Computed values

melonite (nickel ditelluride), -3% [0001] uniaxial strain, lateral dimensions fixed by LDA => density of states within about 0.2 eV of the Fermi energy 0.494 states/eV per atom, average Fermi velocity 6.307 10⁵ m/s, strain-induced change in total energy 6.900 meV per atom, uniaxial stress (tension positive) -3.486 GPa
hexagonal InGaS3 (P6_3/mmc, no. 194) by GGA-PBE => atomic volume 21.8 A^3/atom